Calculated properties

Crystal, Space group, Case, Functional, Remark, Result
indium monophosphide, -, copper substitutional on indium (Cu_In), DD-RSH-CAM, further charges may be stable, "PL FWHM (300 K, hole capture, initial charge -2) 0.24 eV"
lutetium oxide bromide, "P4/nmm, No. 129", "(001) face, Br termination above Lu, from the bulk band edges", r2SCAN+rVV10, -, IP 7.37 eV